First-principles data

Task: estimate the ωB97X-D3(BJ) result for gaseous BCl2(OSiH3)⁺ (doublet, cation of: dichloro(siloxy)borane).
Answer: charge on the B atom from Hirshfeld population analysis (HPA) 0.29 e, least positive chlorine partial atomic charge (Hirshfeld) 0.07 e, most positive Hirshfeld charge on a single Cl atom 0.22 e, Hirshfeld charge on the siloxo ligand 0.41 e, B Hirshfeld spin population 0.01 and minimum Cl atomic spin population (Hirshfeld) 0.01

Q: What does ωB97X-D3(BJ) give for gaseous BMe(NEtMe) (name: (ethylmethylamido)(methyl)boron)?
A: The charge on the B atom from Hirshfeld population analysis (HPA) is 0.06 e, the total Hirshfeld charge of the methyl group is -0.07 e, the stockholder (Hirshfeld) charge on the ethyl(methyl)amido ligand is 0.01 e, the B Hirshfeld spin population is 0.75, the Hirshfeld spin population of the methyl group is 0.12 and the Hirshfeld spin population (N_α − N_β) of the N(Et)Me group is 0.13.

Q: What does ωB97X-D3(BJ) give for gaseous BCl3(OMe2) (name: trichloro(dimethyl ether)boron)?
A: The charge on the B atom from Hirshfeld population analysis (HPA) is 0.10 e, the least positive chlorine partial atomic charge (Hirshfeld) is -0.16 e, the most positive Hirshfeld charge on a single Cl atom is -0.14 e and the Hirshfeld charge on the dimethyl ether ligand is 0.35 e.

Task: estimate the ωB97X-D3(BJ) result for gaseous BMe3(NMe3)⁺ (doublet, cation of: trimethyl(trimethylamine)boron).
Answer: charge on the B atom from Hirshfeld population analysis (HPA) 0.16 e, least positive Hirshfeld charge on one methyl ligand -0.01 e, maximum Hirshfeld charge on a single methyl ligand 0.24 e, Hirshfeld charge on the trimethylamine ligand 0.61 e, B Hirshfeld spin population 0.14 and lowest Hirshfeld ligand spin population ρ_s(CH3) 0.07

Q: What does ωB97X-D3(BJ) give for gaseous BH3(NCMe)⁻ (doublet, anion of: (acetonitrile)trihydridoboron)?
A: The charge on the B atom from Hirshfeld population analysis (HPA) is -0.13 e, the stockholder (Hirshfeld) charge on each H atom attached solely to the central B is -0.14 e, the Hirshfeld charge on the acetonitrile ligand is -0.45 e, the B Hirshfeld spin population is 0.05, the Hirshfeld spin population ρ_spin of each single-atom H substituent on the central B is 0 and the Hirshfeld spin population on the acetonitrile ligand is 0.93.

Task: estimate the ωB97X-D3(BJ) result for gaseous BCl(NH3) (name: amminechloroboron).
Answer: charge on the B atom from Hirshfeld population analysis (HPA) -0.20 e, charge on the Cl atom from Hirshfeld population analysis (HPA) -0.16 e and net Hirshfeld charge on coordinated NH₃ 0.36 e

Q: What does ωB97X-D3(BJ) give for gaseous BCl2⁺ (singlet, cation of: boron dichloride)?
A: The charge on the B atom from Hirshfeld population analysis (HPA) is 0.43 e and the Hirshfeld charge on each Cl atom is 0.28 e.

Task: estimate the ωB97X-D3(BJ) result for gaseous BH2I⁻ (doublet, anion of: iodoborane).
Answer: charge on the B atom from Hirshfeld population analysis (HPA) -0.32 e, Hirshfeld charge on each H atom -0.14 e, charge on the I atom from Hirshfeld population analysis (HPA) -0.41 e, B Hirshfeld spin population 0.75, Hirshfeld spin population per H atom 0.06 and I Hirshfeld spin population 0.13

Task: estimate the ωB97X-D3(BJ) result for gaseous BMe3(AsH3) (name: (arsine)trimethylboron).
Answer: charge on the B atom from Hirshfeld population analysis (HPA) 0.18 e, net Hirshfeld charge of each methyl (CH3) ligand -0.08 e and Hirshfeld charge on the arsine ligand 0.05 e

Task: estimate the ωB97X-D3(BJ) result for gaseous BMe(NH2)2⁺ (doublet, cation of: diamino(methyl)borane).
Answer: charge on the B atom from Hirshfeld population analysis (HPA) 0.26 e, total Hirshfeld charge of the methyl group 0.04 e, Hirshfeld charge per amido ligand 0.35 e, B Hirshfeld spin population -0.01, Hirshfeld spin population of the methyl group -0.01 and spin population per NH2 ligand (Hirshfeld) 0.52

Task: estimate the ωB97X-D3(BJ) result for gaseous BF2Cl⁺ (doublet, cation of: chlorodifluoroborane).
Answer: charge on the B atom from Hirshfeld population analysis (HPA) 0.51 e, Hirshfeld charge on each F atom -0.04 e, charge on the Cl atom from Hirshfeld population analysis (HPA) 0.57 e, B Hirshfeld spin population 0.02, Hirshfeld spin population per F atom 0.01 and Cl Hirshfeld spin population 0.95

Task: estimate the ωB97X-D3(BJ) result for gaseous BMe(PH3)⁺ (doublet, rearranged, cation of: methyl(phosphine)boron) (remark: a structure keeps a stray imaginary mode).
Answer: charge on the B atom from Hirshfeld population analysis (HPA) 0.23 e and B Hirshfeld spin population 0.08

Task: estimate the ωB97X-D3(BJ) result for gaseous BCl2(NH2) (name: aminodichloroborane).
Answer: charge on the B atom from Hirshfeld population analysis (HPA) 0.17 e, Hirshfeld charge on each Cl atom -0.10 e and Hirshfeld charge on the NH2 ligand 0.02 e

Task: estimate the ωB97X-D3(BJ) result for gaseous BCl(OH2) (name: aquachloroboron).
Answer: charge on the B atom from Hirshfeld population analysis (HPA) 0.06 e, charge on the Cl atom from Hirshfeld population analysis (HPA) 0.03 e and Hirshfeld charge on the aqua ligand -0.08 e

Q: What does ωB97X-D3(BJ) give for gaseous B(NMe3) (name: (trimethylamine)boron)?
A: The charge on the B atom from Hirshfeld population analysis (HPA) is -0.35 e, the Hirshfeld charge on the trimethylamine ligand is 0.35 e, the B Hirshfeld spin population is 0.80 and the Hirshfeld spin population on the trimethylamine ligand is 0.2.

Task: estimate the ωB97X-D3(BJ) result for gaseous BHCl2⁻ (doublet, anion of: dichloroborane).
Answer: charge on the B atom from Hirshfeld population analysis (HPA) -0.23 e, charge on the H atom from Hirshfeld population analysis (HPA) -0.13 e, Hirshfeld charge on each Cl atom -0.32 e, B Hirshfeld spin population 0.71, H Hirshfeld spin population 0.06 and Hirshfeld spin population per Cl atom 0.11

Task: estimate the ωB97X-D3(BJ) result for gaseous BCl2(acac)⁺ (doublet, cation of: (acetylacetonato)dichloroborane).
Answer: charge on the B atom from Hirshfeld population analysis (HPA) 0.22 e, Hirshfeld charge on each Cl atom 0.14 e, q_Hirshfeld(acac) 0.50 e, B Hirshfeld spin population 0.02, Hirshfeld spin population per Cl atom 0.49 and Hirshfeld spin population on the acetylacetonato ligand 0.00

Q: What does ωB97X-D3(BJ) give for gaseous BCpCl2 (name: dichloro(cyclopentadienyl)borane)?
A: The charge on the B atom from Hirshfeld population analysis (HPA) is 0.17 e, the Hirshfeld partial charge on the cyclopentadienyl (Cp) ligand is -0.03 e and the Hirshfeld charge on each Cl atom is -0.08 e.

Q: What does ωB97X-D3(BJ) give for gaseous BCl(NMe2)⁻ (singlet, anion of: chloro(dimethylamido)boron)?
A: The charge on the B atom from Hirshfeld population analysis (HPA) is -0.36 e, the charge on the Cl atom from Hirshfeld population analysis (HPA) is -0.34 e and the net charge on the dimethylamino ligand from Hirshfeld population analysis is -0.31 e.

Q: What does ωB97X-D3(BJ) give for gaseous BMe(OEt) (name: ethoxo(methyl)boron)?
A: The charge on the B atom from Hirshfeld population analysis (HPA) is 0.11 e, the total Hirshfeld charge of the methyl group is -0.05 e, the Hirshfeld charge of the OEt ligand is -0.06 e, the B Hirshfeld spin population is 0.74, the Hirshfeld spin population of the methyl group is 0.12 and the Hirshfeld spin population on the ethoxy ligand is 0.14.

Task: estimate the ωB97X-D3(BJ) result for gaseous BCl2(NMe3)⁺ (singlet, cation of: dichloro(trimethylamine)boron).
Answer: charge on the B atom from Hirshfeld population analysis (HPA) 0.23 e, Hirshfeld charge on each Cl atom 0.05 e and Hirshfeld charge on the trimethylamine ligand 0.67 e

Task: estimate the ωB97X-D3(BJ) result for gaseous BN⁺ (quartet, cation of: boron mononitride).
Answer: charge on the B atom from Hirshfeld population analysis (HPA) 0.79 e, charge on the N atom from Hirshfeld population analysis (HPA) 0.21 e, B Hirshfeld spin population 1.26 and N Hirshfeld spin population 1.74